DFT results

With rev-vdW-DF2//r2SCAN+rVV10, we obtain for the reaction MoO2Cl2 → MoOCl2* + O* at a full inhibitor layer of ethanol (bound by EtOH → C2H5O* + ½ H2; 5.9 per nm²) on bare Mo(110) (1.54 nm² cell) (remark: not checked against measurements; from a constrained structure, not a true saddle; the inhibitors move aside, over an unknown barrier; the top may be a constrained point on the way into the layer) a transition-state energy (relative to the separated reactants) of -0.64 eV and a shift of the transition-state energy by the inhibitor (inhibited less uninhibited surface, each at its best site) of 4.00 eV.

Calculations on the reaction O-HfCl3* + H → O-HfCl2* + HCl (ligand's removal by a hydrogen atom; following O-H* + HfCl4 → O-HfCl3* + HCl; the grafted Hf is bonded to one O and one OH of the surface) on α-cristobalite SiO2(101) with 4.9 single silanols per nm² (1.63 nm² cell) with HSE06-D3(BJ)//r2SCAN+rVV10 (remark: not checked against measurements; a lower path may exist; no saddle was found) yield an activation barrier (from the adsorbed state) of 0.82 eV and an overall barrier (largest rise from any state to a later one, desorption included) of 0.83 eV.

Calculations on V_O with added H near the a-Al$_{2}$O$_{3}$/a-In$_{3}$GaZn$_{2}$O$_{8}$ interface (within non-crystalline In$_{3}$GaZn$_{2}$O$_{8}$, 1.3 Å from interface no. 1) with HSE06 (remark: one site in one model; the passivant doesn't stay bonded at the defect) yield a net spin moment (charge state +3) of 0.00 μB, a length of the H atom's shortest bond, to O (charge state +3) of 1.002 Å and an intrinsic atomic orbital (IAO) charge of the H atom (charge state +3) of 0.37 e.

With r2SCAN+rVV10, we obtain for butanal adsorbed on amorphous Al2O3 with 7.2 OH per nm² (0.90 intact molecules per nm²) (remark: not checked against measurements; one small patch, and a learned potential made the glass; the surface is metastable, as it has a lower form) an adsorption energy (negative if bound) of -1.21 eV.

Calculations on orthorhombic Sc$_{5}$Pd$_{4}$Si$_{6}$ [Immm] (r²SCAN geometry, a < b < c setting) with PBEsol + Boltzmann transport with a constant mean free path (remark: the same calculation in r2SCAN missed its lab check; so anisotropic that a polycrystal's value can lie far from the mean) yield an ordinary weak-field Hall coefficient at 295 K (negative if electron-like) (field along a) of -8.27 ×10⁻¹⁰ m³/C, an ordinary weak-field Hall coefficient at 295 K (negative if electron-like) (field along b) of 4.54 ×10⁻¹⁰ m³/C, an ordinary weak-field Hall coefficient at 295 K (negative if electron-like) (field along c) of 14.7 ×10⁻¹⁰ m³/C and an ordinary weak-field Hall coefficient at 295 K (negative if electron-like) (averaged over directions) of 3.64 ×10⁻¹⁰ m³/C.

Calculations on adsorbed SiHOCH$_{3}$ on the silicon-terminated (210) surface of HfSi (indexed with b < c < a) with rev-vdW-DF2 yield a shortest bond from adsorbate O to surface Hf of 2.17 Å, a shortest bond from adsorbate Si to surface Si of 2.45 Å, a shortest bond from adsorbate Si to surface Hf of 2.63 Å, a C-H bond length within the adsorbate of 1.10 Å, a C-O bond length within the adsorbate of 1.44 Å and a O-Si bond length within the adsorbate of 1.81 Å.

Calculations on Sc/Ta co-substituted rutile TiO$_{2}$ (4 Sc and 4 Ta per 8 f.u., each replacing one Ti) (lowest-energy configuration found, relaxed to zero stress, space group P$\bar{4}$21m) with HSE06 on r2SCAN+rVV10 geometries (remark: not checked against measurements) yield a calculated band gap of 4.77 eV.

Calculations on the N self-interstitial in cubic boron nitride (BN) [F$\bar{4}$3m] (charge 0, spin 1/2, about D2 symmetry, nucleus: B with 4 N at 1.56 to 1.59 Å, 2.84 Å from the atom with the most spin, mean of 4 alike) with r2SCAN on HSE06 geometries yield a quadrupole coupling eQVzz/h of ¹¹B of -0.11 MHz and a net spin on the atom (in its Voronoi cell) of 0.000 electrons.

Calculations on the removal of NH$_{2}$ from gaseous In(NH$_{2}$)$_{2}$ to leave In(NH$_{2}$) with CCSD(T)//ωB97X-D3(BJ) (remark: not checked against measurements) yield a bond dissociation energy at 0 K of 1.16 eV.

With LDA on r2SCAN geometries, we obtain for the coherent (111) twin boundary in cubic zinc(II) selenide (ZnSe) [F$\bar{4}$3m] (rotation-type twin, free-carrier density 2×10²⁰ h⁺/cm³) (remark: not checked against measurements) a fault energy of 11.1 mJ/m².

Calculations on gaseous FeO(OH)2 (name: dihydroxooxoiron) with r2SCAN-D4//ωB97X-D3(BJ) (remark: not checked against measurements; a ground state's spin is unsure) yield an adiabatic ionization energy of 9.74 eV.

Calculations on La_Hf in the TiN(001)–m-HfO$_{2}$(010)–TiN(001) capacitor stack with 3.7 surplus O per nm² (distance 2.8 Å to the electrode's outermost atomic plane, interface 1, bonds to 6 O, 9.4×10¹³ cm⁻²) with r2SCAN (remark: one site in one model; only its sign was checked against measurements) yield a shift of the electron barrier (positive if the effective work function rises) of 0.26 eV.